Calculated properties

HSE06 gives BrCs2HfI5 (space group I4mm) a calculated widest gap in the density of states around E_F of 3.118 eV and a calculated energy gap between occupied and unoccupied states of 3.118 eV. HSE06 gives a neutral Se vacancy (site 3 of 3) in Se6TeZn7 (space group Imm2) (28 atoms/cell) a calculated widest gap in the density of states around E_F of 1.977 eV and a calculated energy gap between occupied and unoccupied states of 1.977 eV. BEEF-vdW predicts that silicon dioxide (SiO2) (space group Ibam) has a calculated widest gap in the density of states around E_F of 5.761 eV and a calculated energy gap between occupied and unoccupied states of 5.761 eV. Measurements on SiO2 (quartz, P3121) find a band gap of 9.0 eV (approximate). M08-SO predicts that Rh2O3(II)-type iron(III) oxide (space group Pbcn) has a calculated widest gap in the density of states around E_F of 6.138 eV, a calculated energy gap between occupied and unoccupied states of 6.138 eV and a maximum site-projected spin moment of 4.392 Bohr magnetons. As measured, Fe2O3 (α, R-3c) has a band gap of 2.2 eV (pure) and an ordered moment of 4.9 μB (for Fe, 4.2 K).